Computed values

When AgNCO (R3m) (on the lattice of NaNCO) is calculated with HSE06@PBE, the calculated Eg^dir is 3.233 eV. When trigonal Hf2TiO6 (P-3m1) (same cell size and shape as Hf2ZrO6) is calculated with GW (G0W0@PBE), the calculated Eg^dir is 3.376 eV.